DFT results

compound & space group & theory & result \\
\hline
MgAgAu2Zn & P21/m, #11 & r²SCAN & main component V_zz of the EFG tensor at Mg -0.36 ×10²¹ V/m²; asymmetry parameter of the electric field gradient at Mg 0.63; absolute value of the nuclear quadrupole coupling constant of magnesium 1.74 MHz; max. NQR freq. (Mg) 0.488 MHz; main component V_zz of the EFG tensor at Ag 6.27 ×10²¹ V/m²; asymmetry parameter of the electric field gradient at Ag 0.53 \\
CoAlW2O8 & P-1 & r²SCAN+U & main component V_zz of the EFG tensor at Co -9.02 ×10²¹ V/m²; asymmetry parameter of the electric field gradient at Co 0.82; absolute value of the nuclear quadrupole coupling constant of cobalt 91.6 MHz; max. NQR freq. (Co) 18.2 MHz; main component V_zz of the EFG tensor at Al -1.52 ×10²¹ V/m²; asymmetry parameter of the electric field gradient at Al 0.94 \\
Sr2PdAgP2 & P-6m2, #187 & r²SCAN & main component V_zz of the EFG tensor at Sr -1.89 ×10²¹ V/m²; asymmetry parameter of the electric field gradient at Sr 0.00; absolute value of the nuclear quadrupole coupling constant of strontium 13.9 MHz; max. NQR freq. (Sr) 2.32 MHz; main component V_zz of the EFG tensor at Ag 21.3 ×10²¹ V/m²; asymmetry parameter of the electric field gradient at Ag 0.00 \\
CuPuZrS4 & Imma & r²SCAN & main component V_zz of the EFG tensor at Cu -0.60 ×10²¹ V/m²; asymmetry parameter of the electric field gradient at Cu 0.98; absolute value of the nuclear quadrupole coupling constant of copper 3.20 MHz; max. NQR freq. (Cu) 1.84 MHz; main component V_zz of the EFG tensor at Zr -3.87 ×10²¹ V/m²; asymmetry parameter of the electric field gradient at Zr 0.73 \\
Cs5AsSe4Cl2 & Amm2, #38 & r²SCAN+rVV10 & main component V_zz of the EFG tensor at As 2.05 ×10²¹ V/m²; asymmetry parameter of the electric field gradient at As 0.59; absolute value of the nuclear quadrupole coupling constant of arsenic 15.4 MHz; max. NQR freq. (As) 8.14 MHz; main component V_zz of the EFG tensor at Cl -1.15 ×10²¹ V/m²; asymmetry parameter of the electric field gradient at Cl 0.56 \\
Ti3CuAl3Ge2 & P-62m, #189 & r²SCAN & main component V_zz of the EFG tensor at Ti 1.15 ×10²¹ V/m²; asymmetry parameter of the electric field gradient at Ti 0.10; absolute value of the nuclear quadrupole coupling constant of titanium 6.87 MHz; max. NQR freq. (Ti) 1.47 MHz; main component V_zz of the EFG tensor at Cu -0.92 ×10²¹ V/m²; asymmetry parameter of the electric field gradient at Cu 0.00 \\
Cs2HfSe3 & Cmcm, #63 & r²SCAN+rVV10 & main component V_zz of the EFG tensor at Cs -5.37 ×10²¹ V/m²; asymmetry parameter of the electric field gradient at Cs 0.98; absolute value of the nuclear quadrupole coupling constant of cesium 0.445 MHz; max. NQR freq. (Cs) 0.085 MHz; main component V_zz of the EFG tensor at Hf 8.41 ×10²¹ V/m²; asymmetry parameter of the electric field gradient at Hf 0.83 \\
LiPd & P-6m2 & r²SCAN & main component V_zz of the EFG tensor at Li -0.21 ×10²¹ V/m²; asymmetry parameter of the electric field gradient at Li 0.00; absolute value of the nuclear quadrupole coupling constant of lithium 0.207 MHz; max. NQR freq. (Li) 0.104 MHz; main component V_zz of the EFG tensor at Pd 11.8 ×10²¹ V/m²; asymmetry parameter of the electric field gradient at Pd 0.00 \\
La3Ni4Ga4 & I-43m, #217 & r²SCAN & main component V_zz of the EFG tensor at La -22.8 ×10²¹ V/m²; asymmetry parameter of the electric field gradient at La 0.00; absolute value of the nuclear quadrupole coupling constant of lanthanum 114 MHz; max. NQR freq. (La) 24.4 MHz; main component V_zz of the EFG tensor at Ni -0.60 ×10²¹ V/m²; asymmetry parameter of the electric field gradient at Ni 0.00 \\
Cs2PdBr3F & Amm2, #38 & r²SCAN+rVV10 & main component V_zz of the EFG tensor at Cs 6.00 ×10²¹ V/m²; asymmetry parameter of the electric field gradient at Cs 0.44; absolute value of the nuclear quadrupole coupling constant of cesium 0.498 MHz; max. NQR freq. (Cs) 0.105 MHz; main component V_zz of the EFG tensor at F 13.0 ×10²¹ V/m²; asymmetry parameter of the electric field gradient at F 0.16 \\
LaNiBN & P4/nmm, #129 & r²SCAN & main component V_zz of the EFG tensor at N -0.89 ×10²¹ V/m²; asymmetry parameter of the electric field gradient at N 0.00; absolute value of the nuclear quadrupole coupling constant of nitrogen 0.440 MHz; max. NQR freq. (N) 0.330 MHz \\
Ca3Cu2Zn2As4 & P-3m1, #164 & r²SCAN & main component V_zz of the EFG tensor at Cu 9.62 ×10²¹ V/m²; asymmetry parameter of the electric field gradient at Cu 0.00; absolute value of the nuclear quadrupole coupling constant of copper 51.2 MHz; max. NQR freq. (Cu) 25.6 MHz; main component V_zz of the EFG tensor at Zn 0.92 ×10²¹ V/m²; asymmetry parameter of the electric field gradient at Zn 0.00 \\